Formula, Symmetry, Case, Functional, Volume calculated with the RPBE functional [Å3/atom], Formation energy computed using the RPBE functional [eV atom⁻¹]
Na2Si(PO4)2, "P-3, trigonal", compare: mixture, RPBE, 12.72, -2.129